DFT results

crystal; case; functional; remark; result
the gas-phase reaction HN(CH3)2 + cyclo[NHSiH2NHSiH2] → CH3N(CH3)SiH2NHSiH2NH2; "second reactant: a molecular model of a silazane ring of two Si; surface modeled: silicon nitride"; ωB97X-D3(BJ); -; "H-N distance (reacting bond in the first reactant) 1.01 Å; H-N Mayer bond order (reacting bond in the first reactant) 0.98"
the reactant complex of the gas-phase silylation Cu(Me-amd) + SiH4 → Cu(SiH3) + HMe-amd; "singlet; HMe-amd: N,N'-dimethylacetamidine, Me-amd: N,N'-dimethylacetamidinate"; ωB97X-D3(BJ); -; "H-N distance (bond that the reaction forms) 3.30 Å; H-N Mayer bond order (bond that the reaction forms) 0.00"
the reactant complex of the gas-phase reaction C6H5NH2 + Si(OCH3)(OSiH3)3 → CH3OH + Si(OSiH3)3(NHC6H5); "singlet; second reactant: a molecular model of a methoxy group; surface modeled: silica"; ωB97X-D3(BJ); -; "H-N distance (bond that the reaction breaks) 1.01 Å; H-N Mayer bond order (bond that the reaction breaks) 0.95; Si-O distance (bond that the reaction breaks) 1.63 Å; Si-O Mayer bond order (bond that the reaction breaks) 1.21; H-O distance (bond that the reaction forms) 2.26 Å; H-O Mayer bond order (bond that the reaction forms) 0.00"
the gas-phase reaction Zr(N(CH3)2)4 + HOSiH2OSiH2OH → Zr(OSiH2OSiH2OH)(N(CH3)2)3 + HN(CH3)2; "second reactant: a molecular model of a pair of neighbouring silanols; surface modeled: silica"; ωB97X-D3(BJ); -; "H-N distance (new bond in the second product) 1.01 Å; H-N Mayer bond order (new bond in the second product) 0.98"
gas-phase reaction HfCl4 + cyclo[NHSiH2NHSiH2] → Hf(cyclo[NSiH2NHSiH2])Cl3 + HCl; "second reactant: a molecular model of a silazane ring of two Si; surface modeled: silicon nitride"; ωB97X-D3(BJ); a structure keeps a stray imaginary mode; "H-N distance (reacting bond in the second reactant) 1.00 Å; H-N Mayer bond order (reacting bond in the second reactant) 0.96"
gas-phase silylation Ru(Me-amd)2(CO)2 + SiH4 → Ru(Me-amd)(SiH3)(CO)2 + HMe-amd; HMe-amd: N,N'-dimethylacetamidine, Me-amd: N,N'-dimethylacetamidinate; ωB97X-D3(BJ); -; "H-N distance (new bond in the second product) 1.00 Å; H-N Mayer bond order (new bond in the second product) 0.97"
the transition state of the gas-phase reaction Ru(dmbd)(CO)2 + Si(NH2)(OSiH3)3 → RuH(NHSi(OSiH3)3)(dmbd)(CO)2; "singlet path; second reactant: a molecular model of an amino group on oxide; surface modeled: silicon oxynitride; dmbd: 2,3-dimethylbutadiene"; ωB97X-D3(BJ); -; "H-N distance (breaking bond) 1.58 Å; H-N Mayer bond order (breaking bond) 0.19; Ru-H distance (forming bond) 1.59 Å; Ru-H Mayer bond order (forming bond) 0.64; Ru-N distance (forming bond) 2.15 Å; Ru-N Mayer bond order (forming bond) 0.51"
gas-phase reaction Hf(CH3O)3Cp + cyclo[NHSiH2NHSiH2] → Hf(cyclo[NSiH2NHSiH2])(CH3O)2Cp + CH3OH; "second reactant: a molecular model of a silazane ring of two Si; surface modeled: silicon nitride"; ωB97X-D3(BJ); a structure keeps a stray imaginary mode; "H-N distance (reacting bond in the second reactant) 1.00 Å; H-N Mayer bond order (reacting bond in the second reactant) 0.96"
pre-reaction complex of the gas-phase reaction Hf(CH3CH2NCH3)4 + SiH3OH → Hf(CH3CH2NCH3)3(OSiH3) + CH3CH2NHCH3; "singlet; second reactant: a molecular model of a lone silanol, in its smallest model; surface modeled: silica"; ωB97X-D3(BJ); -; "H-N distance (bond that the reaction forms) 3.02 Å; H-N Mayer bond order (bond that the reaction forms) 0.00"
transition state of the gas-phase reaction MoOF4 + cyclo[NHSiH2NHSiH2] → Mo(cyclo[NSiH2NHSiH2])(OH)F4; "singlet path; second reactant: a molecular model of a silazane ring of two Si; surface modeled: silicon nitride"; ωB97X-D3(BJ); -; "H-N distance (breaking bond) 1.50 Å; H-N Mayer bond order (breaking bond) 0.21; Mo-N distance (forming bond) 2.09 Å; Mo-N Mayer bond order (forming bond) 0.78; H-O distance (forming bond) 1.09 Å; H-O Mayer bond order (forming bond) 0.68"
transition state of the gas-phase addition Ta((CH3)3CN)(N(CH3)2)3 + NH3 → Ta((CH3)3CNH)(N(CH3)2)3(NH2); along the singlet reaction coordinate; ωB97X-D3(BJ); -; "H-N distance (breaking bond) 1.34 Å; H-N Mayer bond order (breaking bond) 0.40; Ta-N distance (forming bond) 2.33 Å; Ta-N Mayer bond order (forming bond) 0.62; H-N distance (forming bond) 1.27 Å; H-N Mayer bond order (forming bond) 0.41"
transition state of the gas-phase reaction Ru(dmbd)(CO)2 + cyclo[NHSiH2NHSiH2] → RuH(cyclo[NSiH2NHSiH2])(dmbd)(CO)2; "singlet path; second reactant: a molecular model of a silazane ring of two Si; surface modeled: silicon nitride; dmbd: 2,3-dimethylbutadiene"; ωB97X-D3(BJ); -; "H-N distance (breaking bond) 1.58 Å; H-N Mayer bond order (breaking bond) 0.19; Ru-H distance (forming bond) 1.59 Å; Ru-H Mayer bond order (forming bond) 0.65; Ru-N distance (forming bond) 2.13 Å; Ru-N Mayer bond order (forming bond) 0.48"